Computed values

| Crystal | Case | Functional | Remark | Result |
|---|---|---|---|---|
| hydrogen-passivated silicon (001) surface with 2×1 periodicity | reaction SiH3(g) + H* → SiH4(g) (abstraction by a radical) at a surface Si atom, surface supercell of 2.36 nm² | r2SCAN+rVV10 | - | zero-point correction to the activation barrier (from the adsorbed state) -0.05 eV; zero-point correction to the transition-state energy (relative to the separated reactants) -0.01 eV; zero-point correction to the adsorption energy before reaction 0.04 eV; zero-point correction to the reaction energy (from the separated reactants to the separated products) 0.06 eV |
| Cl-covered Si(001)-2×1 | reaction SiCl2(g) + Cl* → SiCl3* (insertion in a surface bond) at a surface Ge atom next to Ge, 2.36 nm² cell | r2SCAN+rVV10 | - | zero-point correction to the activation barrier (from the adsorbed state) 0.01 eV; zero-point correction to the transition-state energy (relative to the separated reactants) 0.02 eV; zero-point correction to the adsorption energy before reaction 0.02 eV; zero-point correction to the reaction energy (from the separated reactants to the product) 0.07 eV |
| amorphous SiO2 containing 1.4 free OH per nm² | ligand transfer O* + SOCl2 → O-SOCl* + Cl*, which hands Cl to a top Si atom (originally bonded to 4 O), cell area 1.45 nm² | r2SCAN+rVV10 | one patch of a glass that a learned potential made; the site is in a strained three-membered ring; the surface is metastable, as it has a lower form | zero-point correction to the activation barrier (from the adsorbed state) -0.02 eV; zero-point correction to the transition-state energy (relative to the separated reactants) 0.02 eV; zero-point correction to the adsorption energy before reaction 0.05 eV; zero-point correction to the reaction energy (from the separated reactants to the product) 0.05 eV |
| Ge(100)-(2×1), with one F on each dimer atom | etch step (*Ge)2(*GeF)GeF + HF(g) → (*Ge)(*GeF)GeF2 + *GeH (HF breaking the Ge-Ge back bond), 1.28 nm² cell | r2SCAN+rVV10 | - | zero-point correction to the activation barrier (from the adsorbed state) -0.13 eV; zero-point correction to the transition-state energy (relative to the separated reactants) -0.06 eV; zero-point correction to the adsorption energy before reaction 0.06 eV; zero-point correction to the reaction energy (from the separated reactants to the product) 0.00 eV |
| β-Si3N4(0001) with respective NH2 and NH surface densities of 6.0 and 6.0 nm⁻² | reaction N-H* + SiH2(NEt2)2 → N-SiH(NEt2)2* + H2 (first ligand exchange), simulation cell of area 1.50 nm² | r2SCAN+rVV10 | - | zero-point correction to the activation barrier (from the adsorbed state) -0.10 eV; zero-point correction to the transition-state energy (relative to the separated reactants) -0.11 eV; zero-point correction to the adsorption energy before reaction 0.00 eV; zero-point correction to the reaction energy (from the separated reactants to the separated products) -0.23 eV |